Simulation summary

With DFT (PBEsol), we obtain for ordered Cd<sub>0.25</sub>Zn<sub>0.75</sub>S<sub>0.5</sub>Se<sub>0.5</sub> [Cmm2, #35] (on the lattice of PbZn3S2Se2) an effective mass of electrons of 0.10 mₑ.
Calculations on Ti2NbVO8F2 [Cm] with DFT (PBEsol) yield an effective mass of electrons of 1.30 mₑ.
Calculations on Nb3VO8F4 [Pmm2] with DFT (r2SCAN) yield an effective mass of electrons of 1.09 mₑ.
With DFT (r2SCAN), we obtain for ordered Cs<sub>0.5</sub>Rb<sub>0.5</sub>NaCdO<sub>2</sub> [C2, #5] an effective mass of electrons of 0.34 mₑ.
With r²SCAN+SOC, we obtain for cadmium aluminate [Imma, #74] (+3% biaxial strain in the (001) plane) an effective mass of electrons of 0.31 mₑ.
With mTASK, we obtain for SiH<sub>8</sub> [I-4m2, #119] (at 1 GPa) an effective mass of electrons of 1.03 mₑ.
With HSE06+D3, we obtain for C<sub>2</sub>H<sub>8</sub>FN<sub>4</sub>O<sub>4</sub>P [Cc, #9] (-1.6% uniaxial strain along [001]) an effective mass of electrons of 3.14 mₑ.
Calculations on ordered Na<sub>0.75</sub>Li<sub>0.25</sub>O [Amm2, #38] with vdW-DF3-opt2 yield an effective mass of electrons of 1.13 mₑ.
Calculations on Na2CaGe [Fm-3m] with hybrid DFT (HSE06) (remark: doubtful: the gap is so narrow that the bands may be inverted) yield an effective mass of electrons of 0.02 mₑ.
Calculations on rhombohedral S [R-3] (at 1.5 GPa) with r²SCAN+D3(BJ) (remark: doubtful) yield an effective mass of electrons of 0.79 mₑ.
Calculations on ordered CsCuCdSe<sub>1.5</sub>S<sub>0.5</sub> [Cm, #8] (+2.25% uniaxial strain along [100]) with LMBJ yield an effective mass of electrons of 0.41 mₑ.
Calculations on kesterite copper zinc germanium sulfide with hybrid DFT (HSE06) yield an effective mass of electrons of 0.21 mₑ.
With hybrid DFT (HSE06), we obtain for SbNO [I212121] an effective mass of electrons of 0.46 mₑ.
Calculations on CSe2 [Pa-3] with rVV10 yield an effective mass of electrons of 1.66 mₑ.
Calculations on Rb<sub>2</sub>Li<sub>2</sub>ZrTe<sub>4</sub> [C222, #21] with DFT (PBEsol) yield an effective mass of electrons of 0.95 mₑ.
Calculations on Ti3SnO8 [P2] (+0.75% uniaxial strain along [100]) with GFN1-xTB (tight binding) yield an effective mass of electrons of 2.57 mₑ.